compound  symmetry  theory  shear modulus [GPa]  Young's modulus [GPa]
TaCo3Ga2  P-3m1  r2SCAN meta-GGA  96  248
ThTcBr  R-3m  r2SCAN+rVV10  18  46